According to RPBE, neutral hydrogen at an interstitial site in tetragonal IrO2 (#136) (24-atom supercell, O-rich conditions) (remark: doubtful: it includes the strain energy of another functional's geometry) has an E_f of 0.51 eV. According to rev-vdW-DF2, neutral carbon at an interstitial site in monoclinic IrPtSi2 (#11) (32-atom simulation cell, with respect to the elemental phases) (remark: doubtful: it includes the strain energy of another functional's geometry) has an E_f of 3.65 eV. At the MACE-MPA-0 (machine-learned potential) level, a neutral missing phosphorus atom (site 2 of 3) in tetragonal Li3AgBe4P4 (#107) (24-atom simulation cell, with respect to the elemental phases) shows an E_f of 2.63 eV. At the LAK level, a neutral Si vacancy in alpha-ZrSi (Pnma) (32-atom cell, Zr-rich) (remark: doubtful: it includes the strain energy of another functional's geometry) shows an E_f of 0.82 eV. According to PBEsol, neutral nitrogen at an interstitial site in orthorhombic FeCo2NiB4 (#38) (24-atom simulation cell, with respect to the elemental phases) has an E_f of 3.80 eV. At the MACE-MPA-0 (machine-learned potential) level, a neutral Li interstitial in NbW3S8 (Pmm2) (24-atom cell, from the pure elements) (remark: doubtful: it includes the strain energy of another functional's geometry) shows an E_f of -1.38 eV. At the r2SCAN level, a neutral N interstitial in Au5CuSn6 (R-3) (24-atom cell, from the pure elements) shows an E_f of 1.72 eV. At the PET-OMat-S (machine-learned potential) level, a neutral silicon-on-carbon antisite defect (site 3 of 3) in monoclinic SnSi5C6 (#5) (36-atom simulation cell, with respect to the elemental phases) shows an E_f of 2.90 eV. According to PET-OMat-S (machine-learned potential), a neutral missing boron atom in rhombohedral HfTiBN (#160) (28-atom simulation cell, with respect to the elemental phases) has an E_f of 0.21 eV. According to r2SCAN, a neutral silicon self-interstitial in orthorhombic CoNi3Si8 (#65) (24-atom simulation cell, with respect to the elemental phases) has an E_f of 5.17 eV. According to LDA, a neutral Ge-on-Mg antisite in MgGeN2 (P3m1) (under +1.6% of biaxial strain in the (0001) plane (on the ordered crystal's own axes), 36-atom cell, from the pure elements) (remark: doubtful: it includes the strain energy of another functional's geometry) has an E_f of 1.50 eV. At the SCAN level, a neutral Ni vacancy in RuNiSi4 (P4/mmm) (24-atom cell, from the pure elements) (remark: doubtful: it includes the strain energy of another functional's geometry) shows an E_f of 2.72 eV. According to PBE, neutral fluorine at an interstitial site in tetragonal Ba2CaWO6 (#87) (30-atom simulation cell, with respect to the elemental phases) (remark: doubtful: it includes the strain energy of another functional's geometry) has an E_f of -0.63 eV. According to PBE, a neutral missing copper atom in tetragonal Au2CuIn (#123) ((001) biaxial strain ε = +1%, 32-atom cell, relative to the pure elements) has an E_f of 0.04 eV. According to WC, a neutral missing oxygen atom in hexagonal Al2CO (#187) (32-atom simulation cell, with respect to the elemental phases) (remark: doubtful: it includes the strain energy of another functional's geometry) has an E_f of 5.54 eV. At the PBE level, a neutral missing copper atom in 2H-CuGaO2 (#194) (32-atom simulation cell, with respect to the elemental phases) (remark: doubtful: it includes the strain energy of another functional's geometry) shows an E_f of 0.95 eV. According to r2SCAN, a neutral O interstitial in Zr3TiO8 (I-42m) (24-atom cell, from the pure elements) (remark: doubtful: it includes the strain energy of another functional's geometry) has an E_f of 1.99 eV. At the PBEsol level, a neutral missing silicon atom in rhombohedral Hf3Si3N8 (#146) (28-atom simulation cell, with respect to the elemental phases) (remark: doubtful: it includes the strain energy of another functional's geometry) shows an E_f of 7.48 eV. At the PET-OMat-S (machine-learned potential) level, neutral hydrogen at an interstitial site in alpha-TiCl3 (#148) (32-atom supercell, Ti-rich conditions) (remark: doubtful: it includes the strain energy of another functional's geometry) shows an E_f of 0.83 eV. According to rSCAN, a neutral missing silicon atom (next to 4 Mo, 5 Si and 1 W) in tetragonal NbWMoSi6 (#107) (36-atom simulation cell, with respect to the elemental phases) (remark: doubtful: it includes the strain energy of another functional's geometry) has an E_f of 3.10 eV. According to LDA, a neutral missing nitrogen atom in hexagonal MoN (#194) (32-atom supercell, N-rich conditions) (remark: doubtful: it includes the strain energy of another functional's geometry) has an E_f of 2.67 eV. At the r2SCAN level, a neutral missing carbon atom (site 1 of 3) in orthorhombic ordered W0.2Mo0.8C (#38) (30-atom simulation cell, with respect to the elemental phases) (remark: doubtful: it includes the strain energy of another functional's geometry) shows an E_f of 2.42 eV. According to SevenNet-0 (machine-learned potential), a neutral missing hydrogen atom (next to 2 Cs and 4 Rb) in cubic ordered Cs0.25Rb0.75H (#221) (32-atom simulation cell, with respect to the elemental phases) has an E_f of 0.33 eV. At the PBE+D3(BJ) level, a neutral missing gallium atom in rhombohedral ordered In0.5Ga0.5S (#160) (28-atom simulation cell, with respect to the elemental phases) shows an E_f of 2.42 eV.